Calculated properties

A surface Al atom (bonded to 3 N, and to C of the adsorbate; level with the adsorbate-free surface's top heavy atom; one of 2 alike) beside adsorbed HfCp(NMe2)3 (with a ligand detached from its metal) on pristine AlN (10-10) facet (coverage 0.59 per nm²) was studied in r2SCAN on r2SCAN+rVV10 geometries (remark: partly dissociated, with a bond stretched by over 18%; at best metastable, as a reacted form is lower), where its ground-state Bader charge of Al equals 2.37 e and its Bader charge of Al with the core hole (hole charge included) equals 2.53 e.